Simulation summary

Fe₂LiCsCl₈ (space group C2/m, #12) was studied in r2SCAN+U+rVV10 shifted to the HSE06 gap, where its n(0) equals 1.75, its electronic dielectric constant equals 3.07, its refractive index n (λ = 589 nm) equals 1.81, its long-wavelength birefringence equals 0.019, its Δn at 589 nm equals 0.022 and its V-number equals 16.